Simulation summary

wurtzite AlN in P63mc, Ga on Al's site next to Hf on Al's site, charge 0, spin 1/2, about C1 symmetry, nucleus: Al with 4 N at 1.90 to 1.92 Å, 2.98 Å from the atom with the most spin / DFT-HSE06 (remark: the isotropic part lacks core polarization) / smallest-magnitude principal component of A(²⁷Al): -0.28 MHz / ²⁷Al principal hyperfine constant Aii (middle in magnitude): -0.31 MHz / ²⁷Al principal hyperfine constant Aii (largest in magnitude): 23.7 MHz